Computed values

Sr2Co2Si2C in C2/m was studied in DFT (r2SCAN), where its mean Bader charge on strontium atoms equals 1.37 e, its mean Bader charge on cobalt atoms equals -0.39 e, its mean Bader charge on silicon atoms equals -0.44 e and its mean Bader charge on carbon atoms equals -1.07 e.